Computed values

free pair of neutral carbon and krypton atoms, lowest-lying state found, rV(r)/(Z_1Z_2) in atomic units by scalar-relativistic r²SCAN (remark: not checked against measurements) -> Coulomb screening function at an internuclear distance of 0.4 Å 0.117, Coulomb screening function at an internuclear distance of 0.45 Å 0.0953, Coulomb screening function at an internuclear distance of 0.5 Å 0.0786, Coulomb screening function at an internuclear distance of 0.6 Å 0.0556, Coulomb screening function at an internuclear distance of 0.7 Å 0.0406, Coulomb screening function at an internuclear distance of 0.8 Å 0.0294
Hf$_{2}$Pt$_{3}$ (I4/mmm, no. 139), r²SCAN geometry by LAK + Boltzmann transport with a constant mean free path (remark: not checked against measurements; the lattice has imaginary phonons at 295 K in one or more functionals) -> transverse Lorentz-force magnetoresistance Δρ/ρ (mean over three axes, B × MFP = 100 T nm) 1.1 %, transverse Lorentz-force magnetoresistance Δρ/ρ (mean over three axes, B × MFP = 1000 T nm) 35 %, longitudinal orbital magnetoresistance Δρ/ρ at Bℓ = 100 T nm, averaged over three axes 0.27 %, longitudinal orbital magnetoresistance Δρ/ρ at Bℓ = 1000 T nm, averaged over three axes 9.3 %
the gas-phase dissociative electron attachment e⁻ + i-C3F7OCH3 → (CF3)2CFOCH2 + H⁻, parent molecule: heptafluoroisopropyl methyl ether by ωB97M-V//ωB97X-D3(BJ) (remark: not checked against measurements) -> thermodynamic threshold (T = 0 K) 3.47 eV
Ga/Ta co-substituted Pca2₁ Hf$_{0.5}$Zr$_{0.5}$O$_{2}$ (Ga on 6.25% of cation sites, Ta on 6.25% of cation sites), at zero stress, one Hf$_{14}$Zr$_{14}$Ga$_{2}$Ta$_{2}$O$_{64}$ SQS realization, spatially uniform switching, roles of polar and spacer layers exchanged by DFT-LDA (remark: not checked against measurements; another path to the same state is lower) -> barrier height for polarization switching 108.5 meV per formula unit
a-InGaZnO$_{4}$ (cooling rate 270 K/ps), Ga atom (bonded to 4 O; 3.00 Å from the defect) at interstitial H (charge +1; as a hydroxyl; nearest metals In at 2.6 Å, In at 2.7 Å, In at 2.8 Å, Ga at 2.8 Å and Zn at 2.9 Å) by HSE06 on r²SCAN geometries (remark: such values missed their lab check; a learned potential made the glass; includes a lasting rearrangement of the glass) -> C_Q (e²qQ/h) of ⁷¹Ga 20.9 MHz
β-Ga$_{2}$O$_{3}$, vacancy on the gallium sublattice adjacent to fluorine replacing oxygen, most stable configuration of each charge state by r2SCAN meta-GGA (remark: not checked against measurements) -> charge-state transition level (0/1−) referenced to the VBM 0.48 eV, shift per unit pressure of the (0/-1) defect level measured from the valence band edge, E$_{T}$ − E$_{V}$ -10 meV/GPa, shift per unit pressure of the (0/-1) trap depth measured from the conduction band edge, E$_{C}$ − E$_{T}$ 55 meV/GPa
NiSi (Pnma, no. 62), carbon atoms randomly occupying silicon lattice sites, Si-site fraction 24%, overall site fraction 12.0/100, no phonons, direction-averaged by PBEsol + Kubo-Greenwood (remark: not checked against measurements; many defects may have changed form on relaxing; not fully relaxed) -> ρ$_{res}$ 114 uOhm cm, specific residual resistivity of the defects ρ$_{0}$/c 9.5 μΩ cm per % of sites
Si vacancy with added 4 H near the interface of SiO2 on Si(001) (model 3), depth in Si = 3.4 Å, relative to interface 1 by HSE06 hybrid DFT (remark: one site in one model; a nearby site is lower; a lower state of another sort isn't counted; includes a wider rearrangement of the stack; not checked against measurements) -> defect passivation energy with chemical potentials set by H$_{2}$ molecules (Fermi energy at Si midgap, negative if exothermic) -2.76 eV